Simulation summary

[DFT (r2SCAN)] TiAl (P4/mmm), L10 structure, under a constant hydrostatic tension of 2 GPa, in tension along [001], other stresses relaxed, stress and strain counted from the hydrostatic state (remark: past the first instability in r2SCAN): length of the most stretched Ti–Al bond at 5% tensile strain = 2.913 angstrom, length of the most stretched Ti–Al bond at 7.5% tensile strain = 2.942 angstrom, length of the most stretched Ti–Al bond at 10% tensile strain = 2.972 angstrom, length of the most stretched Ti–Al bond at 12.5% tensile strain = 3.004 angstrom, length of the most stretched Ti–Al bond at 15% tensile strain = 3.038 angstrom, length of the most stretched Ti–Al bond at 17.5% tensile strain = 3.074 angstrom